Crystal & Symmetry & System & Method & Result \\
\hline
hexagonal SiC & P6$_3$mc, hexagonal & C PKA, polytype 4H, site: one of the inequivalent positions, coordination: 4 Si, cell: 192 atoms at 0 K, recoil direction: [0.01 0.04 -0.05 1], angle to bonded-neighbor direction: 69°, impact parameter: 0.1 Å to Si lying 3.1 Å ahead & r²SCAN molecular dynamics & maximum displacement of the primary knock-on atom after a recoil of 81 eV 2.36 angstrom; maximum displacement of the primary knock-on atom after a recoil of 88.7 eV 2.39 angstrom \\
WSe$_2$ & - & Se PKA, 2H, 3-fold W-coordinated PKA, 150 atoms, T = 0 K, r2SCAN+rVV10 lattice constants, PKA direction [-0.11 -0.89 1 -0.55] at 104° to a bond, impact parameter 1.2 Å on the Se atom 4.9 Å ahead & r²SCAN molecular dynamics & maximum displacement of the primary knock-on atom after a recoil of 6.91 eV 1.89 angstrom; maximum displacement of the primary knock-on atom after a recoil of 8.29 eV 2.36 angstrom; maximum displacement of the primary knock-on atom after a recoil of 9.95 eV 2.71 angstrom; maximum displacement of the primary knock-on atom after a recoil of 10.9 eV 2.85 angstrom \\